Calculated properties

When a C atom (in a molecule with no bond to the surface; bonded to H and 2 N; C-N 1.32 to 1.34 Å) of intact adsorbed 1,2,4-triazole on α-cristobalite SiO2(101) surface with 2.4 OSi(CH3)3 and 2.4 OH groups per nm² (surface coverage 0.61 nm⁻²) is calculated with HSE06 ΔSCF on r2SCAN+rVV10 geometries (remark: not checked against measurements; one of several forms of this termination), the core-level C 1s binding-energy shift (relative to C bonded to H and 2 N in gaseous triazole, 1.32 and 1.34 Å from its heavy neighbours) is -1.06 eV.
We ran r2SCAN ΔSCF on r2SCAN+rVV10 geometries on a C atom (bonded to 3 H and C; one of 2 alike) of intact adsorbed iPrOH on Ru(0001)-(2×2) with 0.25 ML of O in hcp sites (surface coverage 0.99 nm⁻²) (remark: not checked against measurements; the hole is probably overscreened in this small cell) and found that its core-level C 1s binding-energy shift (relative to C bonded to 3 H and C in gaseous iPrOH, a mean over 2 such atoms, after adding the adsorbate-free surface's work function) is -0.33 eV and its final-state (screening) part of the C 1s shift (relative to C bonded to 3 H and C in gaseous iPrOH, a mean over 2 such atoms, after adding the adsorbate-free surface's work function) is -1.46 eV.
We ran HSE06 ΔSCF on r2SCAN+rVV10 geometries on a C atom (bonded to 3 H and N; one of 8 alike) of intact adsorbed Hf(NMe2)4 on bare monoclinic HfO2(001) (coverage 0.95 per nm²) (remark: not checked against measurements; the surface is metastable, as it has a lower form; partly dissociated, with a bond stretched by over 18%; includes a rearrangement of the slab) and found that its C 1s core-level shift (CLS) vs. C bonded to 3 H and N in gas-phase TDMAH, averaged over 8 such atoms is -0.55 eV.
When a C atom (in C16H41N4Ta; bonded to 3 H and C; one of 9 alike) of reacted Ta(NtBu)(NEt2)3 (turned into C16H41N4Ta (with H2 from the slab, on O)) on amorphous Al2O3 with 7.2 OH groups/nm² (surface coverage 0.45 nm⁻²) is calculated with HSE06 ΔSCF on r2SCAN+rVV10 geometries (remark: not checked against measurements; one small patch, and a learned potential made the glass; the surface is metastable, as it has a lower form; other products may be lower), the core-level C 1s binding-energy shift (relative to C bonded to 3 H and C in gaseous Ta(NtBu)(NEt2)3, a mean over 9 such atoms) is -0.15 eV.
We ran PBEsol ΔSCF on r2SCAN+rVV10 geometries on a C atom (bonded to H, C and Co, and to Ir of the surface) of intact adsorbed dicobalt hexacarbonyl tert-butylacetylene on bare (111)-oriented iridium surface (surface coverage 0.63 nm⁻²) (remark: not checked against measurements; partly dissociated, with a bond stretched by over 18%; at best metastable, as a reacted form is lower) and found that its core-level C 1s binding-energy shift (relative to C bonded to H, C and 2 Co in gaseous CCTBA, after adding the adsorbate-free surface's work function) is -1.08 eV.
When a C atom (bonded to 1 H at 1.09 Å, 1 C at 1.70 Å and 2 Si at 1.85 Å; 4.1 Å from the defect's centre; 0.1 Å into the amorphous SiO2 from the interface at the Si face (0001) of 4H-SiC) at an O vacancy with added 2 H (charge +2; 1.3 Å into the amorphous SiO2 from the interface at the Si face (0001) of 4H-SiC) in a stack of nitrided SiO2 on the (0001) and (000-1) faces of 4H-SiC is calculated with r2SCAN ΔSCF on HSE06 geometries (remark: atoms' shifts narrowly missed their lab check; one small model of the interface; includes this model's interface dipole), the EB(C 1s) − ⟨EB⟩(C 1s inside defect-free 4H-SiC) is 2.71 eV.
We ran r2SCAN ΔSCF on r2SCAN+rVV10 geometries on a C atom (in C2H6In; bonded to 3 H and In; one of 2 alike) of the adsorbed product of the step S-H* + InMe3 → S-InMe2* + CH4 on SH/H-terminated Ge(100)-(2×1) (one of each per dimer, all SH on the same side of the dimer row) (surface coverage 0.78 nm⁻²) (remark: not checked against measurements; the product may have lower forms) and found that its C 1s XPS chemical shift vs. gas-phase In(CH3)3 (C bonded to 3 H and In) is -0.80 eV, its initial-state contribution to the C 1s core-level binding-energy shift relative to C bonded to 3 H and In in gaseous InMe3 is 0.56 eV and its ΔEFS(C 1s) relative to C bonded to 3 H and In in gaseous InMe3 is -1.36 eV.
When a pair made of a vanadium-on-Si substitution and F in an interstitial position in 4H-silicon carbide (4H polytype, charge 0, on the Si site with 4 C at 1.89 to 1.90 Å, atom: C with 3 Si at 1.86 to 1.93 Å, 1 V at 1.97 Å and 1 F at 2.28 Å, 2.0 Å from the defect) is calculated with PBEsol ΔSCF on r2SCAN geometries (remark: such values missed their lab check), the C 1s core-level shift relative to the same site in the perfect crystal is -0.05 eV and the C 1s core-level shift with respect to the site-averaged pristine bulk value is -0.07 eV.
We ran HSE06 ΔSCF on r2SCAN+rVV10 geometries on a C atom (in a molecule with no bond to the surface; bonded to 3 H and O; one of 3 alike) of intact adsorbed Si(nPr)(OMe)3 on NH2- and NH-covered beta-phase Si3N4(0001) (6.0 and 6.0 per nm², respectively) (surface coverage 0.67 nm⁻²) (remark: not checked against measurements) and found that its core-level C 1s binding-energy shift (relative to C bonded to 3 H and O in gaseous Si(nPr)(OMe)3, a mean over 3 such atoms) is -0.75 eV.
When a C atom (in C7H11NTi; bonded to H, 2 C and Ti; one of 5 alike) of the adsorbed product of the step O-H* + O-Ti(C5H5)(NMe2)2* → (O)2Ti(C5H5)(NMe2)* + HNMe2 (earlier: TiCp(NMe2)3 binds at O-H and loses NMe2 as HNMe2) on hydroxylated anatase TiO2(001) surface (4.7 terminal OH/nm²) (surface coverage 0.78 nm⁻²) is calculated with PBEsol ΔSCF on r2SCAN+rVV10 geometries (remark: not checked against measurements; the real surface's full reconstruction is left out; the product may have lower forms), the core-level C 1s binding-energy shift (relative to C bonded to H, 2 C and Ti in gaseous TiCp(NMe2)3) is 0.02 eV.
We ran r2SCAN ΔSCF on r2SCAN+rVV10 geometries on a C atom (in C6H16N2Zr; bonded to 3 H and C; one of 2 alike) of the adsorbed product of the step O-H* + O-Zr(NEtMe)3* → (O)2Zr(NEtMe)2* + HNEtMe (earlier: Zr(NEtMe)4 binds at O-H and loses NEtMe as HNEtMe) on amorphous InGaZnO4 with 6.9 OH groups/nm² (surface coverage 0.86 nm⁻²) (remark: not checked against measurements; one small patch, and a learned potential made the glass; the surface is metastable, as it has a lower form; the product may have lower forms) and found that its C 1s CLS referenced to C bonded to 3 H and C in the free Zr(NEtMe)4 molecule is -0.93 eV, its initial-state part of the C 1s shift (relative to C bonded to 3 H and C in gaseous Zr(NEtMe)4) is 0.01 eV and its final-state (screening) part of the C 1s shift (relative to C bonded to 3 H and C in gaseous Zr(NEtMe)4) is -0.94 eV.
When a pair made of Ge at a substitutional site and a C self-interstitial (Ge(C)–C(i)) in C (carbon) (Fd-3m) (charge -2, atom: C with 3 C at 1.32 to 1.38 Å, part of the defect) is calculated with PBEsol ΔSCF on r2SCAN geometries (remark: such values missed their lab check; one k-point can split like atoms by about 0.3 eV), the EB(C 1s) − EB(C 1s, perfect crystal) is -7.04 eV.